Compound, System, Theory, Remark, Magnitude of the vacuum potential step across the slab [eV], "Ionization energy shift with respect to the bare film (referenced to the bulk band edge, average of both faces) [eV]"
a free-standing (101) film of 5 cation layers cut from tetragonal (P42/nmc) HfO2, "indexed on a 3.6 × 3.6 × 5.2 Å cell, with 6 H2O taken up on each face per 45 Å² cell", r²SCAN+rVV10, not checked against measurements; some molecules are loosely bound and turn easily; sensitive to the arrangement of H, 0.01, -2.04